* Fe (elemental iron) in Im-3m, cubic, (110) cleavage through a layer of interstitial H, 1 H per 4 primitive in-plane unit cells (planar density 4.55 × 10¹⁴ cm⁻²), electrically neutral cell, cleaved between layers initially 1.97 Å apart, H on the relaxed fracture surface: PBEsol work function (of the face with H) 4.95 eV